DFT results

am-Ga$_2$O$_3$, defect-free / r2SCAN ΔSCF (remark: such values missed their lab check; a learned potential made the glass) / sample-averaged shift in mean BE(O 1s) − BE(Ga 2p) from crystalline β-Ga$_2$O$_3$, 8 quenched samples -0.09 eV / ΔΔE_B(O 1s − Ga 2p), site mean, relative to crystalline β-Ga$_2$O$_3$, minimum of 8 quenched samples -0.12 eV / change in the average core-level binding-energy difference O 1s minus Ga 2p from crystalline β-Ga$_2$O$_3$, maximum among 8 quenched samples -0.05 eV / 1σ of Δ⟨E$_B$(O 1s) − E$_B$(Ga 2p)⟩ over 8 quenched samples 0.03 eV
non-crystalline In–Ga–Zn oxide with [In]:[Ga]:[Zn] = 1:1:2, defect-free / HSE06 ΔSCF on r2SCAN geometries (remark: such values missed their lab check; a learned potential made the glass) / sample-averaged shift in mean BE(O 1s) − BE(Ga 2p) from crystalline β-Ga$_2$O$_3$, 8 quenched samples -0.27 eV / ΔΔE_B(O 1s − Ga 2p), site mean, relative to crystalline β-Ga$_2$O$_3$, minimum of 8 quenched samples -0.35 eV / change in the average core-level binding-energy difference O 1s minus Ga 2p from crystalline β-Ga$_2$O$_3$, maximum among 8 quenched samples -0.10 eV / 1σ of Δ⟨E$_B$(O 1s) − E$_B$(Ga 2p)⟩ over 8 quenched samples 0.08 eV / Δ⟨BE(O 1s) − BE(In 3d)⟩ vs crystalline In$_2$O$_3$, mean of 8 quenched samples 0.11 eV / lowest value over 8 quenched samples of the change in the mean O 1s less In 3d binding-energy difference relative to crystalline In$_2$O$_3$ 0.06 eV